DFT results

Calculations on a B atom (in BF2; bonded to 2 F, and to Ge of the surface) of reacted BF3 (split into BF2 (on Ge) and F (on Si)) on (100)-oriented Si0.5Ge0.5 with a bare surface (tilted dimers, p(2×2) superstructure) (adsorbed at an areal density of 0.82/nm²) with r2SCAN+rVV10 (remark: one random arrangement of the alloy; other products may be lower) yield a bond length B-F of 1.32 Å, a bond length B-Ge (to the surface) of 2.06 Å and a height above the adsorbate-free surface's top heavy atom of 1.5 Å.